Computed values

formula  symmetry  theory  electron-phonon mass enhancement parameter λ
GaBr  P$\bar{3}$m1, no. 164  linear response in PBEsol  0.86
BaSr$_2$  Immm, no. 71  linear response in PBEsol  0.11
ZrBeB  P6$_3$/mmc, no. 194  linear response in PBEsol  0.42
MoReRh2  P4/mmm  linear response in PBEsol  0.65